With HSE06 on r²SCAN+rVV10 geometries, we obtain for a 5-layer stack of WSe2 in AbA CaC BcB CaC AbA stacking (site order: bottom to top, uppercase = anion) (remark: not checked against measurements) a conduction band minimum at 0.56 of the way along Γ–K relative to the top vacuum level of -3.652 eV, a fraction of the CBM probability density in layer 1 from the bottom of 6 %, a fraction of the CBM probability density in layer 2 from the bottom of 24 %, a fraction of the CBM probability density in layer 3 from the bottom of 41 %, a fraction of the CBM probability density in layer 4 from the bottom of 24 % and a fraction of the CBM probability density in layer 5 from the bottom of 6 %.

Calculations on a 5-layer stack of MoS2 in AbA BcB CaC BcB CbC stacking (site order: bottom to top, uppercase = anion) with HSE06 on r²SCAN+rVV10 geometries (remark: not checked against measurements) yield a K-valley conduction band edge Ec relative to the vacuum level on the upper side of -4.265 eV, a fraction of the CBM probability density in layer 1 from the bottom of 100 %, a fraction of the CBM probability density in layer 2 from the bottom of 0.00 %, a fraction of the CBM probability density in layer 3 from the bottom of 0.00 %, a fraction of the CBM probability density in layer 4 from the bottom of 0.00 % and a fraction of the CBM probability density in layer 5 from the bottom of 0.00 %.

With HSE06 on r²SCAN+rVV10 geometries, we obtain for a 5-layer stack of BN in Ab Ca Ab Ca Ab stacking (sites lettered from the bottom, anions in capitals) (remark: not checked against measurements) an energy of the conduction band bottom at M with the top-side vacuum level set to zero of -0.853 eV, a fraction of the CBM probability density in layer 1 from the bottom of 7 %, a fraction of the CBM probability density in layer 2 from the bottom of 20 %, a fraction of the CBM probability density in layer 3 from the bottom of 45 %, a fraction of the CBM probability density in layer 4 from the bottom of 20 % and a fraction of the CBM probability density in layer 5 from the bottom of 7 %.

With r²SCAN+rVV10, we obtain for a 5-layer stack of WS2 in AbA BcB AbA BaB CbC stacking (site order: bottom to top, uppercase = anion) (remark: not checked against measurements) a conduction band minimum at 0.53 of the way along Γ–K relative to the top vacuum level of -4.014 eV, a fraction of the CBM probability density in layer 1 from the bottom of 4 %, a fraction of the CBM probability density in layer 2 from the bottom of 13 %, a fraction of the CBM probability density in layer 3 from the bottom of 34 %, a fraction of the CBM probability density in layer 4 from the bottom of 33 % and a fraction of the CBM probability density in layer 5 from the bottom of 16 %.